## NbV<sub>2</sub>Ge<sub>6</sub> (C222), -2.25% biaxial strain in the (010) plane, other dimensions held
optB88-vdW results
D(E) averaged from about 0.2 eV below to about 0.2 eV above E<sub>F</sub>: 0.530 states/eV per atom

## FePd2PtNi4 (Pmmm), on the lattice of FeCo2PtNi4
HISS results
D(E) averaged from about 0.2 eV below to about 0.2 eV above E<sub>F</sub>: 0.306 states/eV per atom
electron spin polarization in an energy window around E<sub>F</sub>: -26.55 %
highest spin moment of any atom: 3.603 Bohr magnetons

## TaNbS8 (P422)
DFT (PBEsol) results
D(E) averaged from about 0.2 eV below to about 0.2 eV above E<sub>F</sub>: 0.221 states/eV per atom

## Sn<sub>2</sub>VS<sub>3</sub>Te<sub>3</sub> (P3m1)
rev-vdW-DF2 results
D(E) averaged from about 0.2 eV below to about 0.2 eV above E<sub>F</sub>: 0.637 states/eV per atom
electron spin polarization in an energy window around E<sub>F</sub>: 39.94 %
highest spin moment of any atom: 1.399 Bohr magnetons

## W<sub>2</sub>Ru<sub>7</sub>Co (P3m1), +4.5% shear strain between [1-100] and [0001]
DFT (PBEsol) results
D(E) averaged from about 0.2 eV below to about 0.2 eV above E<sub>F</sub>: 0.903 states/eV per atom
electron spin polarization in an energy window around E<sub>F</sub>: -2.80 %
highest spin moment of any atom: 0.511 Bohr magnetons
strain energy: 13.13 meV/atom
shear stress: 6.797 GPa

## Mn<sub>2</sub>HgS<sub>2</sub>Te (I-4m2)
DFT (PBEsol) results
remark: not the ground state
D(E) averaged from about 0.2 eV below to about 0.2 eV above E<sub>F</sub>: 0.388 states/eV per atom
electron spin polarization in an energy window around E<sub>F</sub>: -34.41 %
highest spin moment of any atom: 4.194 Bohr magnetons

## AlYMg<sub>2</sub> (Fm-3m)
HSE06 hybrid DFT results
D(E) averaged from about 0.2 eV below to about 0.2 eV above E<sub>F</sub>: 0.320 states/eV per atom
Fermi velocity averaged over the Fermi surface: 7.514 10⁵ m/s

## GeSiC (I-4m2)
OFR2 results
D(E) averaged from about 0.2 eV below to about 0.2 eV above E<sub>F</sub>: 0.130 states/eV per atom

## NbRuFeIn (F-43m), +3% biaxial strain in the (001) plane
PBEsol+SOC results
D(E) averaged from about 0.2 eV below to about 0.2 eV above E<sub>F</sub>: 0.327 states/eV per atom
Fermi velocity averaged over the Fermi surface: 1.932 10⁵ m/s

## RuSb (Pnma)
DFT-LDA results
D(E) averaged from about 0.2 eV below to about 0.2 eV above E<sub>F</sub>: 0.977 states/eV per atom

## TaNi<sub>6</sub>Ga (P4/mmm)
mBEEF results
D(E) averaged from about 0.2 eV below to about 0.2 eV above E<sub>F</sub>: 0.243 states/eV per atom

## ScMnGe (P4/nmm)
optPBE-vdW results
D(E) averaged from about 0.2 eV below to about 0.2 eV above E<sub>F</sub>: 0.678 states/eV per atom
electron spin polarization in an energy window around E<sub>F</sub>: -12.85 %
highest spin moment of any atom: 2.203 Bohr magnetons
E − E(P-62m): 3.15 meV/atom

## WInOCl<sub>4</sub> (C2/m)
OFR2 results
remark: doubtful: the average over energy may be far from the value at the Fermi level itself, and can even change the other way
D(E) averaged from about 0.2 eV below to about 0.2 eV above E<sub>F</sub>: 0.778 states/eV per atom

## WMoRuCu (Pmm2)
LAK results
D(E) averaged from about 0.2 eV below to about 0.2 eV above E<sub>F</sub>: 0.687 states/eV per atom
Fermi velocity averaged over the Fermi surface: 4.251 10⁵ m/s

## ScNbInC (P-3m1)
r2SCAN meta-GGA results
D(E) averaged from about 0.2 eV below to about 0.2 eV above E<sub>F</sub>: 0.385 states/eV per atom
Hill-averaged shear modulus G<sub>H</sub>: 79.60 GPa
Hill-averaged Young's modulus: 196.1 GPa
elastic tensor component C<sub>11</sub>: 234.9 GPa
elastic tensor component C<sub>12</sub>: 68.82 GPa
elastic tensor component C<sub>13</sub>: 65.98 GPa

## VNb<sub>3</sub>C<sub>2</sub>N<sub>2</sub> (P3m1)
HSE12+SOC results
D(E) averaged from about 0.2 eV below to about 0.2 eV above E<sub>F</sub>: 0.405 states/eV per atom

## K2BaPtO4 (I-4m2)
BEEF-vdW results
D(E) averaged from about 0.2 eV below to about 0.2 eV above E<sub>F</sub>: 1.511 states/eV per atom

## Mg<sub>4</sub>In<sub>4</sub>Ga (Cm)
DFT (PBEsol) results
D(E) averaged from about 0.2 eV below to about 0.2 eV above E<sub>F</sub>: 0.416 states/eV per atom

## TaRh<sub>2</sub>Al (P4/mmm), -3% uniaxial strain along [110], other dimensions held
LAK results
D(E) averaged from about 0.2 eV below to about 0.2 eV above E<sub>F</sub>: 0.434 states/eV per atom
Fermi velocity averaged over the Fermi surface: 6.698 10⁵ m/s

## C15b CaMgNi<sub>4</sub>
r2SCAN-L results
D(E) averaged from about 0.2 eV below to about 0.2 eV above E<sub>F</sub>: 1.098 states/eV per atom

## Fe<sub>7</sub>Ni<sub>2</sub> (P-3m1)
HSE06 hybrid DFT results
D(E) averaged from about 0.2 eV below to about 0.2 eV above E<sub>F</sub>: 0.293 states/eV per atom
electron spin polarization in an energy window around E<sub>F</sub>: -16.92 %
highest spin moment of any atom: 3.238 Bohr magnetons

## Ca2Sn4BiSb3 (Pm), at 2 GPa
BLYP results
remark: doubtful
D(E) averaged from about 0.2 eV below to about 0.2 eV above E<sub>F</sub>: 0.376 states/eV per atom

## NiPd<sub>2</sub> (C2/m), at 16 GPa
HSE06 hybrid DFT results
D(E) averaged from about 0.2 eV below to about 0.2 eV above E<sub>F</sub>: 0.282 states/eV per atom
electron spin polarization in an energy window around E<sub>F</sub>: -31.22 %
highest spin moment of any atom: 1.372 Bohr magnetons

## Ba<sub>3</sub>Pd<sub>2</sub>Zn<sub>2</sub> (Immm)
MS-PBEl results
D(E) averaged from about 0.2 eV below to about 0.2 eV above E<sub>F</sub>: 0.589 states/eV per atom